We ran OFR2 on tetragonal Cu2Co2MoTa3 in P4mm, #99 (remark: doubtful: it includes the strain energy of another functional's geometry) and found that its ΔHf is 0.06 eV/atom. When ZrPt2Se6 in C2/m is calculated with r²SCAN+D3(BJ), the ΔHf is -0.78 eV/atom.